Compound; Symmetry; Theory; Remark; Alloy formation enthalpy from the P-31m parent compounds Zr6CO2 and Hf6CO2 [meV/atom]
Hf2Zr4CO2; C2/m; LAK; doubtful: it includes the strain energy of another functional's geometry; -1.808